Calculated properties

Crystal; Space group; Case; Theory; Remark; Result
4H-CSi; -; vacancy–P complex (V_C–P_Si), 4H polytype, charge +2, spin 1/2, on the quasi-cubic site of C and the quasi-cubic site of Si, about C3v symmetry, nucleus: Si with 4 C at 1.87 to 1.93 Å, 3.05 Å from the atom with the most spin, mean of 3 alike; PBEsol on HSE06 geometries; -; net unpaired spin inside the atomic Voronoi polyhedron 0.020 electrons
zircon-type HfO4Si; -; Hf vacancy (V_Hf), charge +1, spin 1/2, about C1 symmetry, nucleus: Si with 4 O at 1.62 to 1.63 Å, 3.43 Å from the atom with the most spin; PBEsol on HSE06 geometries; the state is in doubt; net unpaired spin inside the atomic Voronoi polyhedron 0.000 electrons
Si; -; C–Pt complex (C_i–Pt_Si), charge -1, spin 1/2, about Cs symmetry, nucleus: Si with 4 Si at 2.30 to 2.36 Å, 3.36 Å from the atom with the most spin, mean of 2 alike; PBEsol on HSE06 geometries; another electronic state than HSE06's; net unpaired spin inside the atomic Voronoi polyhedron 0.025 electrons
sinoite (N2OSi2); -; Ti at the Si position (Ti_Si), charge -2, spin 1, about C1 symmetry, nucleus: Si with 3 N at 1.64 to 1.75 Å and 1 O at 1.65 Å, 3.13 Å from the atom with the most spin; HSE06; "this charge is never the stable one; the ground state is unsure"; "net unpaired spin inside the atomic Voronoi polyhedron 0.016 electrons; l = 0 projected spin population in the atom's PAW sphere 0.003 electrons; p-orbital spin population in the atom's PAW sphere 0.005 electrons; d-projected spin magnetization within the atom's PAW sphere 0.003 electrons"
GaN; -; H–Fe complex (H_i–Fe_Ga), charge +1, spin 5/2, about C3v symmetry, nucleus: Fe with 4 N at 1.91 to 2.21 Å, 1 H at 2.04 Å and 3 Ga at 2.65 Å, part of the defect and with the most spin; DD-PBE0 on HSE06 geometries; -; net unpaired spin inside the atomic Voronoi polyhedron 3.916 electrons
beta-N4Si3; -; Sn at the Si position (Sn_Si), charge -1, spin 1/2, about Cs symmetry, nucleus: Si with 4 N at 1.71 to 1.73 Å, 5.88 Å from the atom with the most spin, mean of 2 alike; DD-PBE0 on HSE06 geometries; this charge is never the stable one; net unpaired spin inside the atomic Voronoi polyhedron 0.002 electrons
GaInO4Zn; P2/m, monoclinic; vacancy–vacancy complex (V_O–V_Ga), Ga and Zn ordered in rows, charge 0, spin 1/2, on the O site with 2 Ga and 2 Zn at a mean 1.99 Å, about C1 symmetry, nucleus: Ga with 5 O at 1.87 to 2.17 Å, 1.88 Å from the atom with the most spin; HSE06; -; "net unpaired spin inside the atomic Voronoi polyhedron -0.010 electrons; l = 0 projected spin population in the atom's PAW sphere -0.006 electrons; p-orbital spin population in the atom's PAW sphere -0.010 electrons; d-projected spin magnetization within the atom's PAW sphere 0.001 electrons"
AsGa; -; native As interstitial (As_i), charge 0, spin 1/2, about Cs symmetry, nucleus: Ga with 4 As at 2.44 to 2.46 Å, 5.6 Å from the atom with the most spin, mean of 2 alike; r2SCAN on HSE06 geometries; -; net unpaired spin inside the atomic Voronoi polyhedron 0.015 electrons
zinc-blende SiGe; F-43m; B on Si's site next to a vacancy of Si, an ordered alloy, charge 0, spin 1/2, about Cs symmetry, nucleus: Ge with 3 Si at 2.41 to 2.46 Å, 3.7 Å from the atom with the most spin, mean of 2 alike; DD-PBE0 on HSE06 geometries; -; net unpaired spin inside the atomic Voronoi polyhedron 0.060 electrons
monoclinic HfO2; P21/c; F on O's site next to N on O's site, charge -1, spin 1/2, on the O site with 4 Hf at a mean 2.20 Å and the O site with 3 Hf at a mean 2.08 Å, about C1 symmetry, nucleus: F with 3 Hf at 2.17 to 2.29 Å, part of the defect, 2.17 Å from the atom with the most spin; HSE06; -; "net unpaired spin inside the atomic Voronoi polyhedron 0.010 electrons; p-orbital spin population in the atom's PAW sphere 0.001 electrons"
InP; -; native P interstitial (P_i), charge +2, spin 1/2, about C3v symmetry, nucleus: In with 4 P at 2.53 to 2.75 Å, 5.04 Å from the atom with the most spin, mean of 3 alike; HSE06; this charge is never the stable one; "net unpaired spin inside the atomic Voronoi polyhedron 0.007 electrons; l = 0 projected spin population in the atom's PAW sphere 0.001 electrons; p-orbital spin population in the atom's PAW sphere 0.003 electrons; d-projected spin magnetization within the atom's PAW sphere 0.001 electrons"
cubic In2O3; -; Cu at the In position (Cu_In), charge 0, spin 1, on the In site with 6 O at a mean 2.18 Å, about S6 symmetry, nucleus: In with 6 O at 2.13 to 2.24 Å, 3.81 Å from the atom with the most spin, mean of 6 alike; DD-PBE0 on HSE06 geometries; -; net unpaired spin inside the atomic Voronoi polyhedron 0.001 electrons
HfO4Zr; Pc, monoclinic; H–F complex (H_i–F_O), polar orthorhombic phase, Hf and Zr in alternate (001) planes, charge +1, spin 1/2, on the O site with 1 Hf and 2 Zr at a mean 2.11 Å, about C1 symmetry, nucleus: Zr with 7 O at 2.07 to 2.21 Å, 3.34 Å from the atom with the most spin; r2SCAN on HSE06 geometries; this charge is never the stable one; net unpaired spin inside the atomic Voronoi polyhedron 0.092 electrons
α-Al2O3; R-3c, rhombohedral; N at the O position (N_O), charge 0, spin 1/2, about C2 symmetry, nucleus: Al with 5 O at 1.84 to 2.02 Å and 1 N at 2.02 Å, 2.02 Å from the atom with the most spin, mean of 2 alike; r2SCAN on HSE06 geometries; -; net unpaired spin inside the atomic Voronoi polyhedron 0.011 electrons
A-La2O3; -; vacancy–vacancy complex (V_O–V_O), charge +1, spin 1/2, on the O site with 6 La at a mean 2.73 Å and the O site with 4 La at a mean 2.39 Å, about Cs symmetry, nucleus: La with 5 O at 2.32 to 2.77 Å, 4.09 Å from the atom with the most spin, mean of 2 alike; DD-PBE0 on HSE06 geometries; -; net unpaired spin inside the atomic Voronoi polyhedron 0.106 electrons
cubic O3Y2; Ia-3, cubic; native O interstitial (O_i), charge -1, spin 1/2, about C1 symmetry, nucleus: Y with 6 O at 2.24 to 2.30 Å, 4.21 Å from the atom with the most spin; HSE06; this charge is never the stable one; "net unpaired spin inside the atomic Voronoi polyhedron 0.003 electrons; p-orbital spin population in the atom's PAW sphere 0.005 electrons; d-projected spin magnetization within the atom's PAW sphere 0.003 electrons; N_f↑ − N_f↓ in the atom's PAW sphere 0.002 electrons"